| Formula | Symmetry | System | Theory | Remark | Conduction-band effective mass [m₀] |
|---|---|---|---|---|---|
| cubic InSc3N4 | Pm-3m, No. 221 | -2.4% biaxial strain in the (001) plane, other dimensions held | PBE | - | 0.29 |
| rhombohedral Al3Ga2P4As | R3m, No. 160 | - | r²SCAN | - | 0.34 |
| rhombohedral SnSi6C7 | R3m, No. 160 | - | LDA | - | 0.40 |
| Pb2ZrTiO6 | Pmm2 | - | rev-vdW-DF2 | doubtful | 1.06 |
| orthorhombic Zr3HfO8 | Pmmm, No. 47 | at 6 GPa | optB86b-vdW | - | 0.82 |
| cubic Cs3Sb | Fm-3m | at 0.5 GPa | PBE | - | 0.39 |
| trigonal Al2YLaO6 | P-3m1, No. 164 | - | PBE | - | 0.40 |
| tetragonal Ga2LuLaO6 | I-42m, No. 121 | - | PBEsol | doubtful: the result may have an error that comes from the set-up or the analysis | 0.51 |
| monoclinic PtTiCa2O6 | C2/m, No. 12 | +1% biaxial strain in the (010) plane | PBE | - | 0.84 |
| tetragonal GaScLa2O6 | P4/mmm, No. 123 | - | PBE | - | 0.71 |
| MgCd2Zn3O6 | P3m1 | +2% biaxial strain in the (0001) plane | PBE+D3(BJ) | doubtful: the gap is so narrow that the bands may be inverted | 0.12 |
| monoclinic ThTi2O6 (thorium titanate) | C2/c, No. 15 | +1% uniaxial strain along [010] | PBEsol | - | 2.86 |